compound & system & theory & remark & result \\
\hline
Si(100)-(2×1):H with one H on each dimer atom & etch step (*Si)2(*SiH)SiF + HF(g) → (*Si)2SiF2 + *SiH2 (HF breaking the Si-Si dimer bond), 1.18 nm² surface cell & RPBE//r²SCAN+rVV10 & r2SCAN+rVV10 missed its lab check on barriers & activation barrier (from the adsorbed state) 1.48 eV; transition-state energy (relative to the separated reactants) 1.42 eV; reverse barrier 2.38 eV \\
methyl-terminated amorphous SiO$_2$ with residual OH (2.8 Si-CH$_3$ and 1.4 OH per nm²), a model of SiOCH & reaction C3H9Si* + H2O → C3H10OSi + H* at a full inhibitor layer of (dimethylamino)trimethylsilane (bound by SiMe3(NMe2) + H* → SiC3H9* + C2H7N; 0.7 per nm²), 1.45 nm² supercell & HSE06-D3(BJ)//r²SCAN+rVV10 & r2SCAN+rVV10 missed its lab check on layers' densities and losses; one patch of a glass that a learned potential made; the slab may have a lower form & activation barrier (from the adsorbed state) 1.51 eV; transition-state energy (relative to the separated reactants) 1.21 eV; reaction energy (from the separated reactants to the adsorbed products) -0.37 eV; reaction energy (from the separated reactants to the separated products) 0.63 eV; desorption energy of the gaseous product 1.00 eV \\